DFT results

| formula | symmetry | system | functional | result |
|---|---|---|---|---|
| Cd1 Mg5 S6 | C2/m | conduction-band electrons | r2SCAN with spin–orbit coupling | absolute Seebeck coefficient S(T = 600 K) at doping level N = 1e+18 cm⁻³ -554 μV K⁻¹; absolute Seebeck coefficient S(T = 600 K) at doping level N = 1e+19 cm⁻³ -357 μV K⁻¹; absolute Seebeck coefficient S(T = 600 K) at doping level N = 1e+20 cm⁻³ -173 μV K⁻¹; absolute Seebeck coefficient S(T = 600 K) at doping level N = 1e+21 cm⁻³ -47 μV K⁻¹ |
| Nb21S8 | I4/m | Nb 3d core level, reference: niobium, in space group 229 | r²SCAN | electron binding energy with the Fermi level taken as zero 203.14 eV; core-electron binding energy shift (ΔCEBE) 0.84 eV; core-level shift in the initial-state approximation 0.89 eV; final-state part of the XPS binding energy shift -0.05 eV |
| cerium sulfide iodide (CeSI) | Pbca | at a temperature of 600 K | r2SCAN+rVV10 | κ_L,a 0.83 W m-1 K-1; lattice thermal conductivity along [010] 0.49 W m-1 K-1; κ_ph ∥ c 0.89 W m-1 K-1 |
| tetragonal WSi2 | I4/mmm | electrons | HSE06 with spin–orbit coupling | absolute Seebeck coefficient S(T = 600 K) at doping level N = 1e+18 cm⁻³ 0 μV K⁻¹; absolute Seebeck coefficient S(T = 600 K) at doping level N = 1e+19 cm⁻³ 0 μV K⁻¹; absolute Seebeck coefficient S(T = 600 K) at doping level N = 1e+20 cm⁻³ 0 μV K⁻¹; absolute Seebeck coefficient S(T = 600 K) at doping level N = 1e+21 cm⁻³ -2 μV K⁻¹ |